Computed values

Pm-3m Cu3Au(100) on P4/mmm CoPt(001), fit 2 | r2SCAN+rVV10 | work of separation 4.47 J/m² | shortest distance across 2.50 Å | contact potential 0.0191 eV
Cr3C(001) with a Pt(111) overlayer | r2SCAN+rVV10 | work of separation 5.75 J/m² | shortest distance across 2.36 Å | contact potential 1.39 eV